{"compound": "layered LiCrO2", "method": "r2SCAN+U", "lattice mismatch strain on Ni(111) (best symmetry-preserving match) [%]": 2.1, "minimal coincident interface area (MCIA) with Ni(111) at 2% tolerance [Å²]": 68, "lattice mismatch strain with Ni(111) for the best simple match that retains symmetry [%]": 15.2, "in-plane strain for the best simple epitaxial match to the nickel (111) substrate [%]": 15.2}